Computed values

According to HSE12s, CNVW3 (Imm2, #44) ((010) plane strained biaxially by -3%) has a density of states within about 0.2 eV of the Fermi level of 0.256 states/eV per atom, an energy relative to the unstrained cell of 59.13 meV/atom and a mean in-plane stress, positive in tension of -29.22 GPa.
At the HISS level, MoTaW2 (Fm-3m, #225) shows a lowest optical phonon at the zone centre (negative if imaginary) of 179.7 cm⁻¹.
At the SCAN level, Ag3NaSe4Ti (P-43m, #215) shows a hole mass (harmonic mean over directions) of 0.597 m_e.
According to r²SCAN, CaO6PdSb2 (R3, #146) (remark: doubtful: this method may have relaxed the cell to another structure than the given one) has a shear modulus (Hill average) of 19.89 GPa, a Young's modulus (Hill average) of 52.33 GPa, an elastic constant C11 of 121.7 GPa, an elastic constant C12 of 52.03 GPa and an elastic constant C13 of 20.71 GPa.